Computed values

We ran r2SCAN+rVV10 on cubic zinc-blende AlN with 25% of the cations substituted by Be and 25% by Ge (fully relaxed, single Al24Be12Ge12N48 SQS) and found that its average Bader charge of Al is 2.49 e, its average Bader charge of Ge is 2.05 e, its average Bader charge of Be is 1.73 e and its average Bader charge of N is -2.19 e.
When monoclinic (P21/c) HfO2 with Al on 6.25% of the cation sites and W on 3.12% of the cation sites (stress-free, one quasi-random Hf29Al2WO64 cell) is calculated with r2SCAN+rVV10, the average Bader charge of Al is 2.60 e, the average Bader charge of Hf is 2.72 e, the average Bader charge of W is 3.13 e and the average Bader charge of O is -1.36 e.
When co-substituted antipolar Pbca-ZrO2 with Al at a cation fraction of 3.12% and H at an anion fraction of 1.56% (fully relaxed, single Zr31AlO63H SQS) is calculated with r2SCAN+rVV10, the average Bader charge of Al is 2.59 e, the average Bader charge of Zr is 2.69 e, the average Bader charge of H is -0.62 e and the average Bader charge of O is -1.35 e.